Computed values

1. gaseous SF5Br, name: bromopentafluorosulfur: CCSD(T)//ωB97X-D3(BJ) (remark: not checked against measurements) vertical IP 11.71 eV, EA (vertical) 1.15 eV, EA_ad 2.73 eV, anion VDE 4.09 eV
2. gaseous Si(OMe)2(OEt), name: ethoxodimethoxosilicon: CCSD(T)//ωB97X-D3(BJ) (remark: not checked against measurements) vertical IP 7.54 eV, adiabatic ionisation energy 5.94 eV, EA (vertical) 0.55 eV, EA_ad 1.46 eV, anion VDE 2.35 eV
3. gaseous Y(OAc)3, name: tris(acetato)yttrium: r2SCAN-D4//ωB97X-D3(BJ) (remark: not checked against measurements; this method's vertical and adiabatic electronic energies are in an impossible order, so at least one is poor) vertical IP 9.33 eV, adiabatic ionisation energy 9.43 eV
4. gaseous P(iPr)3, name: triisopropylphosphine: PBE0-D3(BJ)//ωB97X-D3(BJ) vertical IP 7.71 eV